When an ordered alloy with tellurium at a site fraction x = 1/16 on the silicon sublattice of silicon (Si) (Fd$\bar{3}$m) (F$\bar{4}$3m Si$_{15}$Te cell, zero net charge, (111)[11$\bar{2}$] shear deformation with all other strains free to relax) is calculated with PBEsol (remark: not checked against measurements; another distortion may set in much earlier; the structure may change to another form before the highest stress; the pure host may fail in another way; the functionals may not fail in the same way; earlier instabilities weren't tested), the change in ideal shear strength relative to the pure host is -58.9 %.